Computed values

crystal  case  method  remark  Al 2p BE (vs. E_F, calibrated to one measured line) [eV]
amorphous Al2O3 between Mo(110) electrodes  Al atom (bonded to 6 O at 1.85 to 2.09 Å; 3.0 Å into the amorphous Al2O3 from the electrode's outer plane) in a stack  r2SCAN ΔSCF  atoms' shifts narrowly missed their lab check; one small model of the interface; the stack has a lower, rebuilt form; the oxide's binding energies are probably too high  75.02